Computed values

tetragonal Rb2CaH4 in #139 was studied in r²SCAN, where its temperature derivative of the valence band maximum energy at 300 K without thermal expansion equals 0.44 meV/K, its zero-point renormalization of the valence band maximum at fixed lattice parameters equals 441 meV and its VB edge energy shift ΔE_v at 300 K excluding lattice expansion equals 515 meV.
Within r²SCAN, tetragonal SnSi2As4 in #111 (at T = 300 K) is found to have a κ_L along a of 14 W/(m·K), a lattice thermal conductivity along the b axis of 14 W/(m·K) and a phonon thermal conductivity parallel to c of 8.8 W/(m·K).
P-type carriers in triclinic TlC6OF5 in #2 was studied in HSE06 + SOC (remark: The holes are so heavy that they may hop rather than move in bands, which the calculation assumes), where its maximum S²σ/τ at 300 K equals 3.7 ×10¹⁰ W/(m K² s), its maximum S²σ/τ at 600 K equals 3.6 ×10¹⁰ W/(m K² s) and its maximum S²σ/τ at 900 K equals 3.3 ×10¹⁰ W/(m K² s).
Y3SbO7 in Cmcm was studied in r²SCAN, where its wavenumber of the most intense infrared band equals 281 1/cm, its I_IR of the strongest band equals 1587 km/mol, its total IR intensity equals 9149 km/mol and its highest polar longitudinal optical phonon frequency equals 772 1/cm.